First-principles data

Q: What does PBEsol give for a N atom occupying an O lattice site in Ba3InO (space group Pm-3m) (with 25% nitrogen)?
A: The density of states N(E) averaged over approximately EF ± 0.4 eV is 0.781 states/eV per atom.

Task: estimate the r²SCAN result for Pb substituting for Al in 2H-CuAlO2 (space group P63/mmc) (12.5% Pb) (remark: doubtful).
Answer: computed widest DOS gap near the Fermi level EF 0.477 eV

Task: estimate the r2SCAN+D3(BJ) result for the neutral Nb vacancy in Nb2S8TaW (space group Imm2) (24-atom supercell, elemental reference states).
Answer: formation enthalpy 6.11 eV

Q: What does OFR2 give for Ge2Si4TaTi2 (space group C2) (remark: doubtful: it includes the strain energy of another functional's geometry)?
A: The formation energy is -0.44 eV atom⁻¹.